According to DFT (PBEsol), MgHg2CdTe4 (space group I-4) has a mean electron mass of 0.04 electron masses. At the DFT-LDA level, Al3In2As2Sb3 (space group Imm2) shows a mean electron mass of 0.04 electron masses. According to r2SCAN+D3(BJ), Sn2Hf2Se3S5 (space group Cm) has a mean electron mass of 0.53 electron masses. At the r2SCAN meta-GGA level, HgCu2SiSe4 (space group I-42m) (remark: doubtful: the gap is so narrow that the bands may be inverted) shows a mean electron mass of 0.05 electron masses. At the DFT-LDA level, tetragonal LaSeF shows a mean electron mass of 0.42 electron masses. According to DFT (PBEsol), Zn2BeSTe2 (space group P6_3mc) has a mean electron mass of 0.16 electron masses. At the AM05 level, Be2Cs2Br3Cl3 (space group P1) shows a mean electron mass of 0.38 electron masses. At the DFT (PBEsol) level, Ca2SrAs2 (space group P-3m1) shows a mean electron mass of 0.66 electron masses. According to DFT-LDA, Ca2SrNAs (space group P4/mmm) (remark: doubtful: the gap is so narrow that the bands may be inverted) has a mean electron mass of 0.09 electron masses. According to r2SCAN+rVV10, SrCaSn4Se6 (space group C2/m) (remark: doubtful) has a mean electron mass of 0.18 electron masses. At the r2SCAN meta-GGA level, SnPbSTe (space group P2_1/m) (remark: doubtful) shows a mean electron mass of 0.18 electron masses. According to r2SCAN meta-GGA, SnSc2Se3S (space group Cm) has a mean electron mass of 0.40 electron masses. At the HSEsol level, Sn2Li2BrCl5 (space group P1) (remark: doubtful) shows a mean electron mass of 0.93 electron masses. According to optPBE-vdW, ZnCdMgO3 (space group Imm2) has a mean electron mass of 0.19 electron masses. At the rMS-RPBEl level, Al3Ga3P4As2 (space group P3m1) shows a mean electron mass of 0.37 electron masses. At the HSE06 hybrid DFT level, Mg2CdTeO6 (space group R3) shows a mean electron mass of 0.35 electron masses. According to optB88-vdW, Ba2BO3Br (space group P321) has a mean electron mass of 0.50 electron masses. At the DFT (PBEsol) level, Mg2BN2Cl (space group C2/c) shows a mean electron mass of 0.39 electron masses. At the GLLB-SC level, Zn2MgSSe2 (space group I-4m2) shows a mean electron mass of 0.18 electron masses. At the HISS level, GaInBSb3 (space group Cc) shows a mean electron mass of 0.24 electron masses. At the r2SCAN+D4 level, Bi2Sb4O8Se (space group P-1) shows a mean electron mass of 0.60 electron masses. At the WC level, Cd2MgSSe2 (space group P3m1) (remark: doubtful: the gap is so narrow that the bands may be inverted) shows a mean electron mass of 0.20 electron masses. According to r2SCAN meta-GGA, TaNa2CsS4 (space group I-42m) has a mean electron mass of 1.08 electron masses. According to r2SCAN+D3(BJ), KCs3H4O4 (space group P1) has a mean electron mass of 0.40 electron masses. According to DFT (PBEsol), Zn3STe2 (space group Cc) has a mean electron mass of 0.11 electron masses. At the TM level, HgCu2Br2I2 (space group P1) shows a mean electron mass of 0.22 electron masses. According to r2SCAN meta-GGA, MnMg3Se2Te2 (space group R3m) (remark: not the ground state; doubtful) has a mean electron mass of 1.98 electron masses. According to SCAN, CdMg2S2Se (space group Cmc2_1) has a mean electron mass of 0.24 electron masses. According to r2SCAN meta-GGA, ordered Mg0.2Zn0.8O (space group C2/m) has a mean electron mass of 0.25 electron masses. At the r2SCAN meta-GGA level, YInSc2N4 (space group R-3m) shows a mean electron mass of 0.42 electron masses. According to DFT-LDA, HfSn3S3Se5 (space group P3m1) has a mean electron mass of 0.38 electron masses. At the PBEsol+U+D3(BJ)-ATM level, VAsO5 (space group P4/nmm) shows a mean electron mass of 1.51 electron masses.